Calculated properties

r²SCAN+rVV10 run on clean Co(0001), band of the Mo-Cl stretch of Cl bonded to Mo (one mode per cell) at the reacting site after the step MoO2Cl2 → MoO2Cl* + Cl*, supercell cross-section 0.8 nm² (remark: the product may have lower forms) finished: average length of the stretching bonds = 2.272 angstrom, longitudinal interatomic force constant (Cartesian IFC) of the bond = 13.5 eV/Å²
LAK on r²SCAN geometries run on a-InGaO (In:Ga = 1:2), Ga atom (bonded to 4 O; to 5 O without the defect; 2.30 Å from the defect) at an O vacancy with one H 2.3 Å away (charge -1; as H on metal; the missing O was bonded to 1 In and 3 Ga; the metals nearest to the vacant site are Ga at 1.6 Å, Ga at 1.7 Å, Ga at 2.3 Å, In at 2.7 Å and Ga at 3.3 Å) (remark: such values missed their lab check; a learned potential made the glass; metals trap two of the electrons, and in HSE06 such forms are almost never as stable as charge +1) finished: C_Q(⁷¹Ga) = 31.4 MHz
HSE06 on r²SCAN geometries run on amorphous In-Ga-Zn oxide (In:Ga:Zn = 5:1:6), Zn atom (bonded to 4 O; 2.54 Å from the defect) at an O vacancy holding two H (charge +2; as one H on metal and a hydroxyl; the missing O was bonded to 2 In and 1 Ga; nearest metals Ga at 1.8 Å, In at 2.3 Å, In at 2.4 Å, Zn at 3.4 Å and Zn at 3.7 Å) (remark: such values missed their lab check; a learned potential made the glass) finished: ⁶⁷Zn quadrupole coupling constant (C_Q) = -10.6 MHz
DD-RSH-CAM run on ordered Ga0.5Al0.5Sb in #115, Ga-site Zn, alloy with an ordered atomic arrangement finished: dNN(Zn–Sb) at q = -1 = 2.64 angstrom, displacement of Zn from the lattice site in charge state -1 = 0.01 angstrom
HSE06+D3(BJ) run on substitutional S on the O site near the interface of amorphous HfO2 on monolayer MoS2, 0.9 Å into the amorphous HfO2 from interface 2, at a site bonded to 3 Hf, Fermi level at the VBM of monolayer MoS2, against orthorhombic S8 and O2 molecules (remark: one site in one model; includes a wider rearrangement of the stack; not converged with the cell's size; not checked against measurements) finished: formation energy (q = +4) = -2.40 eV, formation energy (q = +3) = -0.92 eV
optB88-vdW//rev-vdW-DF2 run on Al(N(CH3)2)3 adsorbed on Al/Cu-terminated η2-CuAl(001) (axes b < c < a) (remark: the same calculation in rev-vdW-DF2 missed its lab check on binding energies) finished: ΔG_ads (harmonic approximation, 200 °C, 10 Pa) = -1.65 eV, ΔG_ads (harmonic approximation, 300 °C, 10 Pa) = -1.35 eV, ΔG_ads (harmonic approximation, 400 °C, 10 Pa) = -1.05 eV
HISS run on gallium arsenide, Sn–vacancy complex (Sn_Ga–Va_As), spin-polarized, total moment 0 μB at charge state 0 and 1 μB at charge state -1 (remark: the same atoms are lower as another defect) finished: ΔQ in the one-dimensional configuration coordinate diagram (0/-1) = 4.92 amu^½ Å, largest shift in atomic position between the relaxed 0 and -1 charge states = 0.54 angstrom
r2SCAN meta-GGA run on cubic Y2O3 in Ia-3, Sn on Y's site, on the Y site with 6 O neighbours at a mean 2.28 Å, net spin 1 μB at charge -2 and 0 μB at charge -3 (remark: one charge is never the lowest (negative U); the host also self-traps holes; such values missed their lab check) finished: photoluminescence linewidth at 0 K for recombination of a valence-band hole with the defect in charge state -3 = 0.46 eV
ωB97M-V/SMD//B3LYP-D4 with no outer waters run on monocation [Hf(C6H4O2)(OH)(H2O)4]⁺ in water solution, pentagonal bipyramidal, singlet, ligand bound by 2 phenolic O; ligand, in any protonation state: catecholate finished: IAO charge on Hf = 1.76 e, IAO-based charge of coordinated 1,2-benzenediolate = -1.12 e, average net charge per water ligand from IAO population analysis = 0.20 e, net IAO charge on coordinated hydroxide = -0.45 e, partial charge on the most positive H atom from intrinsic atomic orbital analysis = 0.447 e
r²SCAN+rVV10 run on OH-terminated α-cristobalite SiO2(101) with 4.9 single Si-OH groups per nm², gain peak (mostly the O-H stretch of hydrogen-bonded OH bonded to Si; the lower in wavenumber of 2 such) in the infrared difference spectrum (after less before, reacting groups only, field normal to the surface, 20 cm-1 line width) of the step Hf-O-H* + AlMe3 → Hf-O-AlMe2* + CH4 (earlier: HfCl4 binds at O-H and loses Cl as HCl, then H2O replaces the grafted group's Cl with OH, releasing HCl (three times)), supercell cross-section 1.6 nm² (remark: such values missed their lab check in r2SCAN+rVV10; the product may have lower forms) finished: harmonic wavenumber = 3105 1/cm
rev-vdW-DF2 run on SiH3CH3* dissociation to SiH2CH3* and H* on the Co/Si-terminated CoSi(100) surface at a preadsorbed CH3 coverage of 6.8 nm⁻², cell cross-section 1.17 nm^2 (remark: this method missed its lab check on clean surfaces' barriers; the layer rearranges into a higher form than its reference, and a lower one may exist) finished: activation barrier relative to the adsorbed reactant = 0.19 eV, Ea,rev (from separately adsorbed products) = 0.48 eV, transition-state destabilization relative to the clean surface, both energies referenced to the gas (positive = less stable) = 0.76 eV
r2SCAN meta-GGA run on aluminum nitride, Ga–vacancy complex (Ga_Al–Va_Al), charge state -3 (remark: such values missed their lab check, which had only other elements) finished: average change in aluminum 2p binding energy from its perfect-crystal value for 4 atoms 2.7 Å from the defect center (initial-state approximation) = -1.75 eV, initial-state Al 2p core-level binding energy shift relative to the pristine crystal for an atom 3.8 Å from the defect center = -1.48 eV, initial-state Al 2p core-level binding energy shift relative to the pristine crystal for an atom 4.0 Å from the defect center = -1.69 eV, average change in aluminum 2p binding energy from its perfect-crystal value for 2 atoms 4.4 Å from the defect center (initial-state approximation) = -1.47 eV
DLPNO-CCSD(T)/CBS//B3LYP-D4 plus ωB97M-V/SMD solvation run on the aqueous cleavage of the B-O bond of B(OH)2-OSi(OH)3 (a cluster model of borosilicate glass) by F⁻, 1 further explicit water, etchant at 1 mol/L, associative path (remark: this method missed its lab check; with so few waters the barrier may be far off) finished: activation free energy at 25 °C (largest rise from the reactants or any earlier minimum) = 78.8 kJ mol⁻¹, lg(k/s⁻¹) per bond from Eyring theory at 25 °C and c(etchant) = 1 mol/L = -1.0
DD-PBE0 on HSE06 geometries run on monoclinic ZrO2 in P21/c, N on O's site next to Ta on Zr's site, charge +1, spin 1/2, on the O site with 3 Zr at a mean 2.09 Å, about C1 symmetry (remark: this charge is never the stable one) finished: net unpaired spin on all nitrogen atoms combined = 0.83 electrons, net unpaired spin on all oxygen atoms combined = 0.19 electrons, net unpaired spin on all tantalum atoms combined = -0.01 electrons, net unpaired spin on all zirconium atoms combined = 0.00 electrons
transition-state theory with Eckart tunneling on ωB97M-V//ωB97X-D3(BJ) run on the gas-phase protolysis Al(C2H5)3 + PH3 → Al(C2H5)2(PH2) + C2H6 (remark: this method missed its lab check on rates) finished: log10 of the fraction of collisions leading to reaction at 100 °C (high-pressure limit) = -15.7, log10 of the fraction of collisions leading to reaction at 200 °C (high-pressure limit) = -13.4, log10 of the fraction of collisions leading to reaction at 300 °C (high-pressure limit) = -11.8, log10 of the fraction of collisions leading to reaction at 400 °C (high-pressure limit) = -10.7
HSE06 on r²SCAN+rVV10 geometries run on magnesium-doped Hf0.5Zr0.5O2 in the polar Pca2_1 phase, Mg on 6.25% of cation sites with compensating V_O on 3.12% of O sites, Hf15Zr15Mg2O62 SQS (one configuration), (111) film strained biaxially by 0%, collective polarization reversal with role reversal of polar and spacer layers (remark: not checked against measurements) finished: barrier height for polarization switching = 52.1 meV per formula unit
r²SCAN on HSE06 geometries run on alpha-Al2O3 in R-3c, Tc on Al's site, charge 0, spin 1, about C1 symmetry, nucleus: Al with 6 O at 1.85 to 1.96 Å, 2.84 Å from the atom with the most spin (remark: the isotropic part lacks core polarization) finished: ²⁷Al isotropic hyperfine coupling constant = 5.83 MHz, axial part b of the aluminum-27 hyperfine interaction (A∥ = A_iso + 2b) = 0.77 MHz
HSE06 hybrid DFT run on 4H-silicon carbide in #186, B–Sc complex (B_Si–Sc_Si), most favourable atomic arrangement for each defect charge (remark: its two charges lie on unlike sites or axes; not checked against measurements) finished: ε(0/-1) − E_VBM at ΔV/V = -1.5% (hydrostatic) = 0.926 eV, ε(0/-1) − E_VBM at ΔV/V = +1.5% (hydrostatic) = 0.807 eV, (0/-1) charge transition level above the VBM at -2% biaxial strain in the (001) plane = 1.121 eV, (0/-1) charge transition level above the VBM at +2% biaxial strain in the (001) plane = 0.539 eV, Fermi level above EV at which the stable charge state changes between 0 and -1, for the lowest-energy defect orientation at -1% strain under uniaxial stress along [100] = 0.987 eV, Fermi level above EV at which the stable charge state changes between 0 and -1, for the lowest-energy defect orientation at +1% strain under uniaxial stress along [100] = 0.870 eV
r²SCAN+rVV10//rev-vdW-DF2 run on reaction IrCp(CO)2* + O* → IrCp(CO)* + CO2* on Ir(100) (remark: this method puts whole depositions too far uphill; an adsorbate's ring lies on the surface, and has nearly left its metal) finished: reaction energy with each species adsorbed separately = 0.38 eV
PBEsol on HSE06 geometries run on indium phosphide, Mg–vacancy complex (Mg_In–Va_P), charge +1, spin 1/2, about C3v symmetry, nucleus: P with 4 In at 2.52 to 2.59 Å, 2.52 Å from the atom with the most spin, mean of 6 alike (remark: this charge is never the stable one) finished: ∫(ρ↑ − ρ↓) dV over the atom's Voronoi cell = 0.018 electrons
PBEsol on r²SCAN geometries run on (2×1)-reconstructed silicon (100) surface with one fluorine atom bonded to each dimer atom, one impact of a neutral 25 eV Kr atom, normal incidence, impact parameter 1.31 Å to Si (2.5 Å below the top) and 0.63 Å to another Si (3.9 Å below the top), slab at 0 K, at the instant of peak force on the projectile (remark: not checked against measurements; one trajectory, not a mean) finished: potential energy relative to the slab at rest and the projectile at infinity = 9.16 eV
r2SCAN meta-GGA run on tetragonal (P42/nmc) phase of Hf0.5Zr0.5O2 doped with Zn on 3.12% of cation sites, with 1.56% of the O sites vacant for charge compensation, epitaxially strained to the (111) plane of the polar phase at +2% biaxial strain, in its own lowest-energy orientation, single Zr16Hf15ZnO63 SQS (remark: the same calculation in r2SCAN+rVV10 missed its lab check; the tetragonal cell is distorted, and is tetragonal only on average) finished: relative energy (polar Pca2_1 film = 0) = 10.9 meV per formula unit
r2SCAN meta-GGA run on molybdenum disilicide in #139, In in an interstitial position (remark: not checked against measurements; may not be converged with the cell's size; a lower, disordered structure isn't counted; it pushes an atom of Si off its site) finished: In defect formation energy (reference: elemental bulk In) = 7.26 eV
a collision-limit estimate on r²SCAN-D4//PBE0-D3(BJ) run on gas-phase reaction WCl5(AsH3) → WCl5 + AsH3 (remark: not checked against measurements; spin-orbit coupling is treated only roughly; at the collision or kT/h limit) finished: log10 of the upper limit to the high-pressure-limit rate constant (s⁻¹) at 300 °C = 13.1